DFT results

At the DFT-HSE06 level, Ga$_2$Sc$_2$Y$_3$N$_7$ (I4/mmm, #139) shows a formation energy of -1.26 eV per atom.
According to DFT-r2SCAN, InAuPd$_4$ (C2/m, #12) has a lattice constant a of 8.926 Å, a lattice constant b of 3.934 Å, a lattice constant c of 5.773 Å, a density of 12.73 g/cm³, a mean distance to the nearest neighbour of 2.810 Å and a β of the conventional cell of 108.4 °.
At the DFT-HSE06 level, ULi$_3$O$_4$ (I4/mmm, #139) (uniaxial [100] strain of +1%) shows a net magnetic moment of 0.12 μB per atom.
According to GAM, Al$_2$GaIn$_2$Sb$_5$ (R3m, #160) (under 0.5 GPa) has a volume of 33.5 Å³ per atom.